At the r2SCAN meta-GGA level, the point defect Pb_Mg in B1 magnesium oxide (charge state +2) shows an off-centre shift of lead relative to the lattice site of 0.00 angstrom.